First-principles data

Mg3SeTe2 [P3m1] by PET-OMAD-S+D3(BJ) (machine-learned potential) => bulk modulus 41 GPa